First-principles data

| Crystal | Symmetry | Method | Remark | Calculated energy gap [eV] |
|---|---|---|---|---|
| YBi2O4F | P4/mmm | HSE06 | - | 2.3 |
| AcZnPa2N5 (actinium zinc protactinium nitride) | I4/mcm, no. 140 | HSE06 | - | 1.5 |
| intermetallic SrAg3In3 | Pmmn, no. 59 | r²SCAN | - | 0.0 |
| BaZn(SO4)2 | P-3, no. 147 | HSE06 | - | 7.4 |
| Hf4SnC2Sb | P-6m2 | r²SCAN | - | 0.0 |
| K(O2)F2 | C2/m | HSE06 | - | 2.3 |
| Ba6SnO2 (barium tin oxide) | C2/m, no. 12 | HSE06 | - | 0.0 |
| palladium sesquioxide | C2/m, no. 12 | HSE06 | - | 0.5 |
| ZnNiTiO4 (zinc nickel titanium oxide) | Imma, no. 74 | HSE06 | - | 2.9 |
| AmCl3 | P63/m | HSE06 | - | 2.7 |
| K2NaGaO3 (potassium sodium gallium oxide) | Cmme, no. 67 | HSE06 | - | 4.3 |
| K3PmSb2Te6 | C2/m | HSE06 | 4f levels left out | 2.0 |
| Cd3ZnTe4 (cadmium zinc telluride) | I-42m, no. 121 | HSE06 | - | 1.7 |
| Tl4BiF7 (thallium bismuth fluoride) | C2/m, no. 12 | r2SCAN+rVV10 | - | 3.2 |
| AgCu3O2 (silver copper oxide) | R-3m, no. 166 | HSE06 | - | 1.9 |
| RbPb2CeCl8 (rubidium lead cerium chloride) | P2/m, no. 10 | r2SCAN+U | - | 2.1 |